Simulation summary

With LC-ωPBE-D3(BJ)/SMD//B3LYP-D4, we obtain for the In–O bond-breaking reaction in the etching of In2O3 by aqueous HF2⁻ with NH4⁺, modeled by the In(OH)2(H2O)-OIn(OH)2(H2O) cluster (pathway with the new ligand coordinating to the metal first, 3 additional explicit waters, preformed etchant complex at 1 mol/L) (remark: this method missed its lab check; includes the metal's uptake of water; the metal may hold too few waters; forms with a further bridge, which can be much lower, were left out) a Gibbs energy of the reactant complex relative to the separated reactants (25 °C) of -57.3 kJ/mol, a Gibbs energy of the first transition state relative to the separated reactants (In-F forms, 25 °C) of -47.4 kJ/mol, a Gibbs energy of the intermediate relative to the separated reactants (with the bond whole and a new group other than water on the metal, 25 °C) of -69.9 kJ/mol and a Gibbs energy of the product complex relative to the separated reactants (25 °C) of -30.1 kJ/mol.
With ωB97M-V/C-PCM//B3LYP-D4, we obtain for aqueous Ge-Si scission with OH⁻ as the etching species (Ge(OH)2F-SiH3 cluster for SiGe) (with 3 extra explicit water molecules and 1 M etchant, via an associative route) (remark: this method missed its lab check) a Gibbs energy of the reactant complex relative to the separated reactants (25 °C) of -9.4 kJ/mol, a Gibbs energy of the first transition state relative to the separated reactants (Ge-O forms and H transfer, 25 °C) of 3.2 kJ/mol, a Gibbs energy of the intermediate relative to the separated reactants (adduct, 25 °C) of -33.8 kJ/mol, a Gibbs energy of the second transition state relative to the separated reactants (Ge-Si breaks and H transfer, 25 °C) of 76.2 kJ/mol and a Gibbs energy of the product complex relative to the separated reactants (25 °C) of -68.3 kJ/mol.
Calculations on the cleavage of the Si–N bond by HF in water for the Si(NH2)3-N(CH3)2 cluster model of SiCN (with 3 extra explicit water molecules and 1 M etchant, via an associative route) with ωB97M-V/C-PCM//B3LYP-D4 (remark: this method missed its lab check) yield a Gibbs energy of the reactant complex relative to the separated reactants (25 °C) of -13.7 kJ/mol, a Gibbs energy of the first transition state relative to the separated reactants (Si-F forms, 25 °C) of 8.8 kJ/mol, a Gibbs energy of the intermediate relative to the separated reactants (adduct, 25 °C) of -37.0 kJ/mol, a Gibbs energy of the second transition state relative to the separated reactants (Si-N breaks, 25 °C) of -31.5 kJ/mol and a Gibbs energy of the product complex relative to the separated reactants (25 °C) of -90.1 kJ/mol.
Calculations on Si-H bond oxidation by aqueous HO2⁻ (SiGe cluster model SiH(GeH3)2-H) (1 M etchant, +3 explicit H2O, multi-step oxidation) with PBE0-D3(BJ)/SMD//B3LYP-D4 (remark: this method missed its lab check) yield a Gibbs energy of the reactant complex relative to the separated reactants (25 °C) of 22.2 kJ/mol, a Gibbs energy of the first transition state relative to the separated reactants (Si-O forms, 25 °C) of 34.9 kJ/mol, a Gibbs energy of the intermediate relative to the separated reactants (adduct, 25 °C) of 19.3 kJ/mol, a Gibbs energy of the second transition state relative to the separated reactants (H-O forms, Si-H breaks, O-O breaks and H transfer, 25 °C) of 72.6 kJ/mol and a Gibbs energy of the product complex relative to the separated reactants (25 °C) of -410.4 kJ/mol.
Calculations on aqueous V-O scission with OH⁻ as the etching species (VO(OH)2-OVO(OH)2 cluster for V2O5) (reactants plus 3 explicit H2O, etchant conc. 1 M, hydrolysis route) with ωB97M-V/SMD//B3LYP-D4 (remark: this method missed its lab check; includes the metal's uptake of water; the metal may hold too few waters; forms with a further bridge, which can be much lower, were left out) yield a Gibbs energy of the reactant complex relative to the separated reactants (25 °C) of -63.5 kJ/mol, a Gibbs energy of the transition state relative to the separated reactants (V-O breaks, 25 °C) of -23.4 kJ/mol and a Gibbs energy of the product complex relative to the separated reactants (25 °C) of -34.6 kJ/mol.
With PBE0-D3(BJ)/SMD//B3LYP-D4, we obtain for the aqueous-phase hydrolysis of the Ge-Si linkage by water in the GeH2(SiH3)-SiH3 cluster representing SiGe (3 additional explicit water molecules, pure water, direct pathway without an adduct) (remark: this method missed its lab check) a Gibbs energy of the reactant complex relative to the separated reactants (25 °C) of 19.9 kJ/mol, a Gibbs energy of the first transition state relative to the separated reactants (Ge-O forms and Ge-Si breaks, 25 °C) of 195.4 kJ/mol, a Gibbs energy of the intermediate relative to the separated reactants (with the bond broken and a new group on the center, 25 °C) of 181.7 kJ/mol and a Gibbs energy of the product complex relative to the separated reactants (25 °C) of 39.2 kJ/mol.
Calculations on the SiF3-SnH3 + H2O2 reaction in water (Si–Sn bond oxidation, cluster model of SiGeSn) (1 M etchant, +3 explicit H2O, multi-step oxidation) with PBE0-D3(BJ)/SMD//B3LYP-D4 (remark: this method missed its lab check) yield a Gibbs energy of the reactant complex relative to the separated reactants (25 °C) of 30.0 kJ/mol, a Gibbs energy of the first transition state relative to the separated reactants (Si-O forms and H transfer, 25 °C) of 33.2 kJ/mol, a Gibbs energy of the intermediate relative to the separated reactants (adduct, 25 °C) of 24.2 kJ/mol, a Gibbs energy of the second transition state relative to the separated reactants (Sn-O forms, Si-Sn breaks, O-O breaks and H transfer, 25 °C) of 68.5 kJ/mol and a Gibbs energy of the product complex relative to the separated reactants (25 °C) of -441.8 kJ/mol.
With ωB97M-V/SMD//B3LYP-D4, we obtain for the aqueous cleavage of the Si-H bond of Si-H at a corner of a ten-atom cage cut from silicon and capped with H, as on a (111) face (a cluster model of silicon) by HF2⁻ (with 3 extra explicit water molecules and 1 M etchant, via an associative route) (remark: this method missed its lab check) a Gibbs energy of the reactant complex relative to the separated reactants (25 °C) of 28.8 kJ/mol, a Gibbs energy of the first transition state relative to the separated reactants (Si-F forms and 2 H transfers, 25 °C) of 71.8 kJ/mol, a Gibbs energy of the intermediate relative to the separated reactants (adduct, 25 °C) of 61.4 kJ/mol, a Gibbs energy of the second transition state relative to the separated reactants (Si-H breaks and H transfer, 25 °C) of 123.5 kJ/mol and a Gibbs energy of the product complex relative to the separated reactants (25 °C) of -3.2 kJ/mol.
With LC-ωPBE-D3(BJ)/SMD//B3LYP-D4, we obtain for the reaction Ge(OH)3-OH + F⁻ (Ge–O cleavage, aq) (with 3 extra explicit water molecules and 1 M etchant, via an associative route) (remark: this method missed its lab check) a Gibbs energy of the reactant complex relative to the separated reactants (25 °C) of 22.1 kJ/mol, a Gibbs energy of the first transition state relative to the separated reactants (Ge-F forms, 25 °C) of 34.7 kJ/mol, a Gibbs energy of the first intermediate relative to the separated reactants (adduct, 25 °C) of 20.5 kJ/mol, a Gibbs energy of the second intermediate relative to the separated reactants (adduct, 25 °C) of 76.5 kJ/mol, a Gibbs energy of the third transition state relative to the separated reactants (Ge-O breaks and H transfer, 25 °C) of 77.5 kJ/mol and a Gibbs energy of the product complex relative to the separated reactants (25 °C) of 20.0 kJ/mol.
With ωB97M-V/C-PCM//B3LYP-D4, we obtain for the aqueous cleavage of the Zn-O bond of Zn(OH)(H2O)2-OIn(OH)2(H2O) (a cluster model of an oxide of In, Ga, Zn or Sn, such as IGZO or ITO) by F⁻ (3 further explicit waters, etchant at 1 mol/L, a path on which the metal first binds the new group) (remark: this method missed its lab check; includes the metal's uptake of water; the metal may hold too few waters; forms with a further bridge, which can be much lower, were left out) a Gibbs energy of the reactant complex relative to the separated reactants (25 °C) of -7.9 kJ/mol, a Gibbs energy of the first transition state relative to the separated reactants (Zn-F forms, 25 °C) of -0.4 kJ/mol, a Gibbs energy of the intermediate relative to the separated reactants (with the bond whole and a new group other than water on the metal, 25 °C) of -33.6 kJ/mol, a Gibbs energy of the second transition state relative to the separated reactants (Zn-O breaks, 25 °C) of 14.2 kJ/mol and a Gibbs energy of the product complex relative to the separated reactants (25 °C) of -1.6 kJ/mol.
Calculations on the aqueous cleavage of the Ge-Ge bond of Ge(SiH3)2(OH)-GeH3 (a cluster model of SiGe) by HF (3 further explicit waters, etchant at 1 mol/L, direct path with no adduct) with PBE0-D3(BJ)/SMD//B3LYP-D4 (remark: this method missed its lab check) yield a Gibbs energy of the reactant complex relative to the separated reactants (25 °C) of 13.0 kJ/mol, a Gibbs energy of the transition state relative to the separated reactants (Ge-F forms, Ge-Ge breaks and 4 H transfers, 25 °C) of 139.1 kJ/mol and a Gibbs energy of the product complex relative to the separated reactants (25 °C) of 23.0 kJ/mol.
With ωB97M-V/C-PCM//B3LYP-D4, we obtain for the aqueous cleavage of the Si-O bond of Si(OH)F2-OSiH3 (a cluster model of SiO2) by water (helped by NH4⁺) (with 3 extra explicit water molecules and 1 M etchant, via an associative route) (remark: this method missed its lab check) a Gibbs energy of the reactant complex relative to the separated reactants (25 °C) of 25.0 kJ/mol, a Gibbs energy of the first transition state relative to the separated reactants (Si-O forms, 25 °C) of 45.2 kJ/mol, a Gibbs energy of the first intermediate relative to the separated reactants (adduct, 25 °C) of 34.0 kJ/mol, a Gibbs energy of the second intermediate relative to the separated reactants (adduct, 25 °C) of 53.9 kJ/mol, a Gibbs energy of the third intermediate relative to the separated reactants (adduct, 25 °C) of 57.8 kJ/mol and a Gibbs energy of the product complex relative to the separated reactants (25 °C) of 33.1 kJ/mol.
Calculations on the aqueous cleavage of the Si-N bond of Si(OH)3-NHSiH3 (a cluster model of silicon nitride) by H2F3⁻ (3 further explicit waters, etchant at 1 mol/L, associative path) with PBE0-D3(BJ)/SMD//B3LYP-D4 (remark: this method missed its lab check) yield a Gibbs energy of the reactant complex relative to the separated reactants (25 °C) of 3.1 kJ/mol, a Gibbs energy of the first transition state relative to the separated reactants (Si-F forms, 25 °C) of 56.6 kJ/mol, a Gibbs energy of the intermediate relative to the separated reactants (adduct, 25 °C) of -2.3 kJ/mol, a Gibbs energy of the second transition state relative to the separated reactants (Si-N breaks, 25 °C) of 2.5 kJ/mol and a Gibbs energy of the product complex relative to the separated reactants (25 °C) of -43.9 kJ/mol.
With ωB97M-V/SMD//B3LYP-D4, we obtain for the cleavage of the Ga–P bond by HF in water for the Ga(OH)2(H2O)-PH2 cluster model of GaP (no further explicit waters, etchant at 1 mol/L, a path on which the metal first binds the new group) (remark: this method missed its lab check; includes the metal's uptake of water; the metal may hold too few waters) a Gibbs energy of the reactant complex relative to the separated reactants (25 °C) of -11.8 kJ/mol, a Gibbs energy of the first transition state relative to the separated reactants (Ga-F forms and H transfer, 25 °C) of 18.0 kJ/mol, a Gibbs energy of the first intermediate relative to the separated reactants (with the bond whole and a new group other than water on the metal, 25 °C) of -39.0 kJ/mol, a Gibbs energy of the second transition state relative to the separated reactants (2 H transfers, 25 °C) of 41.9 kJ/mol, a Gibbs energy of the second intermediate relative to the separated reactants (with the bond whole and a new group other than water on the metal, 25 °C) of -21.8 kJ/mol and a Gibbs energy of the third transition state relative to the separated reactants (Ga-P breaks, 25 °C) of 2.5 kJ/mol.
Calculations on the aqueous-phase hydrolysis of the Ga-As linkage by water in the Ga(OH)2(H2O)-AsH2 cluster representing GaAs (neat H₂O, hydrolytic route, 6 added explicit H₂O) with PBE0-D3(BJ)/SMD//B3LYP-D4 (remark: this method missed its lab check; includes the metal's uptake of water; the metal may hold too few waters) yield a Gibbs energy of the reactant complex relative to the separated reactants (25 °C) of -18.9 kJ/mol, a Gibbs energy of the first transition state relative to the separated reactants (H transfer, 25 °C) of 50.8 kJ/mol, a Gibbs energy of the intermediate relative to the separated reactants (with the bond whole and no new group other than water on the metal, 25 °C) of 14.8 kJ/mol and a Gibbs energy of the product complex relative to the separated reactants (25 °C) of -7.3 kJ/mol.
Calculations on aqueous acid attack by H3O⁺ on cluster-modeled SiO2 (Si(OH)F2-OSi(OH)3) with hydrolytic Si-O bond rupture (with 3 extra explicit water molecules and 1 M etchant, via an associative route) with r2SCAN-D4/SMD//B3LYP-D4 (remark: this method missed its lab check; probably too high, as the hydronium must stay beside the bond) yield a Gibbs energy of the reactant complex relative to the separated reactants (25 °C) of 17.3 kJ/mol, a Gibbs energy of the first transition state relative to the separated reactants (Si-O forms, 25 °C) of 49.6 kJ/mol, a Gibbs energy of the first intermediate relative to the separated reactants (adduct, 25 °C) of 41.8 kJ/mol, a Gibbs energy of the second transition state relative to the separated reactants (H transfer, 25 °C) of 65.1 kJ/mol, a Gibbs energy of the second intermediate relative to the separated reactants (adduct, 25 °C) of 63.7 kJ/mol and a Gibbs energy of the third transition state relative to the separated reactants (H transfer, 25 °C) of 63.2 kJ/mol.